Calculated properties

c-BP, palladium at an interstitial site by r2SCAN meta-GGA => Bader charge of the Pd atom (defect charge +1) -0.15 e, Bader charge of the Pd atom (defect charge 0) -0.15 e
zinc-blende AsB, palladium at an interstitial site by r2SCAN meta-GGA => Bader charge of the Pd atom (defect charge 0) -0.18 e